Computed values

Calculations on Mg2GaAl3O8 (space group Cm) with LDA yield a calculated minimum direct band gap of 3.384 eV.
Calculations on TiMoN<sub>2</sub> (space group P-6m2, No. 187) (with the lattice vectors of ZrMoN<sub>2</sub>) with GGA-PBEsol (remark: without LO-TO splitting) yield a highest phonon wavenumber at q = 0 (without LO–TO splitting) of 488 cm⁻¹.